* c-indium sesquioxide, Mo_In-Oᵢ pair, charge 0, spin 1/2, on the In site with 6 O at a mean 2.19 Å, about C1 symmetry, nucleus: In with 6 O at 2.09 to 2.20 Å, 3.89 Å from the atom with the most spin: HSE06 indium-115 quadrupole coupling constant eQV_zz/h 143 MHz, η_EFG 0.72, local spin population from Voronoi analysis 0.004 electrons, Ns↑ − Ns↓ in the atom's PAW sphere 0.002 electrons, site-projected net spin of p character (PAW sphere) 0.001 electrons, d-projected spin magnetization within the atom's PAW sphere 0.001 electrons